Calculated properties

r2SCAN+rVV10//rev-vdW-DF2 run on Ti(NH₂)F₃(a) → Ti(NH)F₃(a) + H(a) on TiN(100)-N/Ti (remark: this method puts whole depositions too far uphill) finished: reaction energy (each species adsorbed separately) = 0.75 eV